According to r2SCAN shifted to the HSE06 gap, BaCuO2 in Cmcm, No. 63 has a calculated offset of the absorption onset above the band gap of 0.19 eV, a direct-transition absorption onset at α = 10 × 10⁴ cm⁻¹ of 3.26 eV, an absorption coefficient at 589 nm from direct transitions of 0.00 per μm and an ideal solar conversion efficiency of a 0.5 micron thick PV cell without phonon-assisted absorption of 2.5 %.
According to r2SCAN+rVV10, C20H20N2O6 in P-1, No. 2 has a formation energy relative to the convex hull of 215 meV per atom, a cohesive energy of 5.00 eV atom⁻¹ and a mass density of 1.55 g cm⁻³.
According to DFT-r2SCAN, the 193Ir Mössbauer spectrum of Mg2VIr3 in Cmmm has a mean IS (vs. metallic Ir) of 0.38 mm/s.
At the DFT-r2SCAN level, TaNbW2 in F-43m, No. 216 shows a σ_abs/V for a small spherical nanoparticle in water at λ = 400–700 nm of 12 μm²/μm³ and a σ_abs/V for a small spherical nanoparticle in water at λ = 700–1350 nm of 4.9 μm²/μm³.
According to DFT-r2SCAN, Sc2Rh2Zn in Immm, No. 71 has a ⟨ε_2^inter⟩ (800–2500 nm) of 30.
According to r2SCAN+rVV10, AgPtTe4 in C2/m, No. 12 has a σ_abs/V for a small spherical nanoparticle in water at λ = 400–700 nm of 18 μm²/μm³ and a σ_abs/V for a small spherical nanoparticle in water at λ = 700–1350 nm of 3.1 μm²/μm³.
According to DFT-r2SCAN, Li4TiTe3O12 in P2, No. 3 has a Ti 3d PDOS per atom integrated over occupied states of 1.9, a mean energy of the filled titanium 3d states measured from the valence band edge of -4.13 eV, a Te 5s PDOS per atom integrated over occupied states of 1.0, a mean energy of the filled tellurium 5s states measured from the valence band edge of -9.82 eV, a Te 5p PDOS per atom integrated over occupied states of 1.4 and a mean energy of the filled tellurium 5p states measured from the valence band edge of -6.05 eV.
According to r2SCAN+rVV10, Cs2YP2S7 in C2, No. 5 has a m*_h,b of 0.83 m0, a hole effective mass m_h* at 19° to the [101] axis of 1.2 m0 and a hole effective mass m_h* at 23° to the [10−1] axis of 5.4 m0.
According to r2SCAN+U+rVV10 shifted to the HSE06 gap, RbSrVCl6 in P312 has an ordinary index n_o at 589 nm (E ⊥ c) of 1.68 and a real part of the refractive index for E ∥ c at 589 nm of 1.66.
At the r2SCAN+rVV10 level, Na3ThPu2Se6 in C2/m, No. 12 shows an EFG V_zz (Th) of 6.01 ×10²¹ V/m², a η_Q(Th) of 0.06, a magnitude of the Th quadrupole coupling constant of 452 MHz and a max. NQR freq. (Th) of 136 MHz.
At the r2SCAN+U+rVV10 level, CsRbFe2Cl8 in C2/m shows an effective mass of electrons along the crystallographic a axis of 30 m0 and an electron effective mass along c of 48 m0.
At the DFT-r2SCAN level, La2Pt9Al in Cmmm, No. 65 shows an average volume per atom of 18.5 Å^3/atom.
According to DFT-r2SCAN, Ta3In in P4/mmm, No. 123 has a ⟨ε_2^inter⟩ (800–2500 nm) of 29.
According to DFT-r2SCAN, ScPd6Sb2 in C2/m has a formation energy per atom of -0.59 eV atom⁻¹.
At the DFT-r2SCAN level, YNi5Al7 in Imm2, No. 44 shows a 11 component of the elastic stiffness tensor in Voigt notation of 277 GPa, a 12 component of the elastic stiffness tensor in Voigt notation of 75.3 GPa, a 13 component of the elastic stiffness tensor in Voigt notation of 59.9 GPa, a 22 component of the elastic stiffness tensor in Voigt notation of 294 GPa, a 23 component of the elastic stiffness tensor in Voigt notation of 57.2 GPa and a 33 component of the elastic stiffness tensor in Voigt notation of 315 GPa.
At the r2SCAN with spin–orbit coupling level, C12H9N3O2S in P-1, No. 2 shows a spin-orbit-induced spin splitting in the valence band of 0.00 meV, a coefficient α of the SOC-induced valence-band spin splitting of 0.00 eV Å, a SOC-induced conduction-band spin splitting of 0.00 meV and a linear spin-splitting coefficient of the conduction band of 0.00 eV Å.
At the DFT-r2SCAN level, ScVFe2 in P4/mmm, No. 123 shows an on-site magnetic moment m_Sc of -0.49 Bohr magnetons, an on-site magnetic moment m_V of -1.62 Bohr magnetons and an on-site magnetic moment m_Fe of 2.44 Bohr magnetons.
At the r2SCAN+rVV10 level, SrCeCuSe4 in P21/m shows a Ce 5d PDOS per atom integrated over occupied states of 2.1, a Ce 4f PDOS per atom integrated over occupied states of 1.1, a barycentre of the filled part of the Ce 4f band referenced to the Fermi energy of -0.66 eV, a Cu 3d PDOS per atom integrated over occupied states of 9.6, a barycentre of the filled part of the Cu 3d band referenced to the Fermi energy of -2.44 eV and a Se 4p PDOS per atom integrated over occupied states of 4.7.
According to DFT-r2SCAN, LaAlO3 in P-1, No. 2 has an effective hole mass along a direction 16 degrees from the crystallographic b axis of 4.6 m0, a hole effective mass m_h* at 19° from the (001) normal of 8.1 m0 and a hole effective mass at 3° from the normal to the bc plane of 25 m0.
At the DFT-r2SCAN level, Cs3KRu2O8 in P-3m1, No. 164 shows a Curie–Weiss temperature of -17 K.
According to DFT-r2SCAN, LaCo2Al9 in I41/amd, No. 141 has a NN Co–Al separation of 2.51 Å, a distance between nearest aluminum atoms of 2.59 Å and a NN La–Al separation of 3.30 Å.
At the DFT-r2SCAN level, Ca3Ga2GeSi in Imm2, No. 44 shows an EFG V_zz (Ge) of -3.57 ×10²¹ V/m², a η_Q(Ge) of 0.45, a magnitude of the Ge quadrupole coupling constant of 16.9 MHz, a max. NQR freq. (Ge) of 2.77 MHz, an EFG V_zz (Si) of -1.23 ×10²¹ V/m² and a η_Q(Si) of 0.86.
According to r2SCAN with spin–orbit coupling, Ta5Nb4Fe in P4/mmm has a magnetocrystalline anisotropy K of 1.58 MJ/m³ and a magnetic anisotropy ΔE of 1.7 meV per magnetic atom.
At the DFT-r2SCAN level, ScZr2N3 in P-3m1, No. 164 shows a ħω_p of 6.39 eV, an rms electron group velocity at E_F of 8.33 ×10⁵ m/s, a figure of merit ρ_0λ of 10.4 ×10⁻¹⁶ Ω m², a lowest Drude plasma frequency of 5.34 eV, a max. plasma freq. of 6.86 eV and an electrical resistivity times electron mean free path (ρ·λ) for transport along the best axis of 9.15 ×10⁻¹⁶ Ω m².